DFT results

| crystal | space group | method | remark | result |
|---|---|---|---|---|
| Al2V4O9 | P-3c1, #165 | DFT-r2SCAN | the magnetic order is undecided | largest atomic magnetic moment 1.48 Bohr magnetons; spontaneous magnetization 0.00 T |
| hercynite (iron aluminate) | - | DFT-r2SCAN | - | largest atomic magnetic moment 3.24 Bohr magnetons; spontaneous magnetization 0.00 T; energetic preference for ferromagnetism over the lowest-lying alternative ordering -25 meV per magnetic atom |
| ScTiO3 | R-3, #148 | r2SCAN+U | - | largest atomic magnetic moment 0.67 Bohr magnetons; spontaneous magnetization 0.00 T; energetic preference for ferromagnetism over the lowest-lying alternative ordering -1 meV per magnetic atom |
| Ti4In3 | I4/mmm, #139 | DFT-r2SCAN | - | largest atomic magnetic moment 1.11 Bohr magnetons; spontaneous magnetization 0.00 T; unsigned degree of spin polarisation at EF 0.00 %; energetic preference for ferromagnetism over the lowest-lying alternative ordering -20 meV per magnetic atom |
| Sc2TaCo3 | Cmmm, #65 | DFT-r2SCAN | - | largest atomic magnetic moment 1.35 Bohr magnetons; spontaneous magnetization 0.28 T; unsigned degree of spin polarisation at EF 60 %; energetic preference for ferromagnetism over the lowest-lying alternative ordering 69 meV per magnetic atom |
| Cs2Cr3Te6 | C2/m | DFT-r2SCAN | the magnetic order is undecided | largest atomic magnetic moment 3.16 Bohr magnetons; spontaneous magnetization 0.26 T; unsigned degree of spin polarisation at EF 37 %; energetic preference for ferromagnetism over the lowest-lying alternative ordering 0.0 meV per magnetic atom |
| GdFeB4 | Pbam, #55 | DFT-r2SCAN | - | largest atomic magnetic moment 6.96 Bohr magnetons; spontaneous magnetization 1.09 T; unsigned degree of spin polarisation at EF 21 %; energetic preference for ferromagnetism over the lowest-lying alternative ordering -28 meV per magnetic atom |
| CrTiVTe4 | Cm, #8 | DFT-r2SCAN | - | largest atomic magnetic moment 3.41 Bohr magnetons; spontaneous magnetization 0.46 T; unsigned degree of spin polarisation at EF 99 %; energetic preference for ferromagnetism over the lowest-lying alternative ordering 12 meV per magnetic atom |